Task: estimate the r2SCAN result for monoclinic ZrMoGa₃ (space group C2/m, No. 12).
Answer: magnetic moment 0.00 μB per atom

Task: estimate the r2SCAN result for monoclinic Nd₂Tb₄O₈(O₂) (space group C2/m, No. 12) (remark: 4f moments left out).
Answer: magnetic moment 0.00 μB per atom

Task: estimate the r2SCAN result for triclinic NaLi₂Ti₃H₃F₁₈ (space group P1, No. 1).
Answer: magnetic moment 0.00 μB per atom

Q: What does r2SCAN+U give for cubic NiW₂O₆ (space group Fm3̄m, No. 225) (remark: the magnetic order is undecided)?
A: The magnetic moment is 0.00 μB per atom.

Task: estimate the r2SCAN+U result for rhombohedral CrRhO₃ (space group R3c, No. 161).
Answer: magnetic moment 0.60 μB per atom

Q: What does r2SCAN give for RaOs2O6 (space group P-1)?
A: The magnetic moment is 0.00 μB per atom.

Task: estimate the r2SCAN result for rhombohedral BC₆N (space group R3m, No. 160).
Answer: magnetic moment 0.00 μB per atom

Q: What does r2SCAN give for orthorhombic Mg₃NiU₂Ru₃SbO₂₀ (space group Cmm2, No. 35) (remark: the magnetic order is undecided)?
A: The magnetic moment is 0.03 μB per atom.

Q: What does r2SCAN+rVV10 give for monoclinic Sr₃LaScN₄ (space group P2₁/c, No. 14)?
A: The magnetic moment is 0.00 μB per atom.

Task: estimate the r2SCAN result for monoclinic Ba₂ScCrN₄ (space group C2/m, No. 12).
Answer: magnetic moment 0.00 μB per atom

Task: estimate the r2SCAN result for trigonal Mn₃CuGa₂ (space group P3̄m1, No. 164) (remark: the magnetic order is undecided).
Answer: magnetic moment 0.58 μB per atom

Task: estimate the r2SCAN result for cubic NiPd₄Cu₃ (space group Im3̄m, No. 229).
Answer: magnetic moment 0.00 μB per atom

Q: What does r2SCAN give for orthorhombic HoNiPb₅ (space group Pmm2, No. 25) (remark: 4f moments left out)?
A: The magnetic moment is 0.00 μB per atom.

Q: What does r2SCAN give for monoclinic CaZr₅C₃ (space group P2₁/m, No. 11) (remark: the magnetic order is undecided)?
A: The magnetic moment is 0.00 μB per atom.

Task: estimate the r2SCAN result for PdGa2O3 (space group P2/m) (remark: the magnetic order is undecided).
Answer: magnetic moment 0.00 μB per atom

Task: estimate the r2SCAN result for triclinic Hf₃MoN₆ (space group P1, No. 1).
Answer: magnetic moment 0.00 μB per atom

Task: estimate the r2SCAN+rVV10 result for monoclinic Au₂UTe₆ (space group P2₁/m, No. 11) (remark: the magnetic order is undecided).
Answer: magnetic moment 0.00 μB per atom

Task: estimate the r2SCANh result for β-TaON (space group P21/c).
Answer: magnetic moment 0.00 μB per atom

Q: What does r2SCAN give for orthorhombic vanadium pentoxide (space group Imm2, No. 44)?
A: The magnetic moment is 0.00 μB per atom.

Task: estimate the r2SCAN+rVV10 result for orthorhombic MnRh₃Sb₄ (space group Pbam, No. 55).
Answer: magnetic moment 0.00 μB per atom

Task: estimate the r2SCAN result for orthorhombic NiCuSi₂ (space group Immm, No. 71).
Answer: magnetic moment 0.00 μB per atom

Q: What does r2SCAN+U give for MnSbO4 (space group I41md) (remark: the magnetic order is undecided)?
A: The magnetic moment is 0.67 μB per atom.

Task: estimate the r2SCAN+U result for triclinic Ni₂MoO₆ (space group P1, No. 1) (remark: the magnetic order is undecided).
Answer: magnetic moment 0.22 μB per atom

Q: What does r2SCAN give for orthorhombic AlCr₂TiN₄ (space group Imma, No. 74)?
A: The magnetic moment is 0.25 μB per atom.

Q: What does r2SCAN give for monoclinic Ir₄Ge₃ (space group P2₁/m, No. 11)?
A: The magnetic moment is 0.00 μB per atom.

Q: What does r2SCAN give for RuIrO3 (space group P-1)?
A: The magnetic moment is 0.00 μB per atom.

Q: What does HSE06 give for cubic Li₂CaMgAs₂ (space group F4̄3m, No. 216)?
A: The magnetic moment is 0.00 μB per atom.

Q: What does r2SCAN give for rhombohedral YTiRh₂H₁₂ (space group R3̄m, No. 166)?
A: The magnetic moment is 0.03 μB per atom.

Q: What does r2SCAN give for MgGa2SiO6 (space group P-1)?
A: The magnetic moment is 0.00 μB per atom.

Q: What does r2SCANh give for orthorhombic Ti₂TaO₂N₃ (space group Cmcm, No. 63)?
A: The magnetic moment is 0.00 μB per atom.

Task: estimate the r2SCAN result for monoclinic Ni₁₁S₂₄ (space group P2/m, No. 10) (remark: the magnetic order is undecided).
Answer: magnetic moment 0.00 μB per atom

Task: estimate the r2SCAN result for monoclinic Na₂Be₂Ni₇ScAl₁₂O₃₆ (space group Pm, No. 6) (remark: the magnetic order is undecided).
Answer: magnetic moment 0.05 μB per atom